Simulation summary

crystal, system, method, remark, "solute binding energy relative to a substitutional site in bulk RuAl, negative if bound [eV]"
Ru-substituting Al at the [001] symmetric tilt Σ5 (210) grain boundary in CsCl-type RuAl, "substituting for Ru 0.5 Å from the boundary plane, one antisite atom per 1.19 nm²", DFT (r2SCAN), not checked against measurements, -0.13